We ran r2SCAN+rVV10 on W(CO)6 adsorbed on bare W(110) slab (1.13 nm² cell) (remark: the adsorbed molecule has a nearly broken bond) and found that its shortest distance from the molecule's C to the surface's W is 2.02 Å, its shortest distance from the molecule's O to the surface's W is 2.10 Å, its shortest distance from the molecule's W to the surface's W is 2.94 Å, its elongation of the molecule's most stretched W-C bond on adsorption is 26 % and its net Bader charge of the adsorbed molecule is -3.45 e.
When Pd adatom on free-standing 1H-phase MoS2 monolayer with three missing S columns about a single ring (at the transition state for passing through) is calculated with r2SCAN+rVV10, the distance from the sheet's mid-plane is 0.00 Å, the Bader charge of Pd is -0.72 e, the Hirshfeld moment of Pd is 0.08 μB, the net spin moment is 2 μB, the shortest Pd-Mo distance is 2.42 Å and the deformation energy of the sheet is 2.46 eV.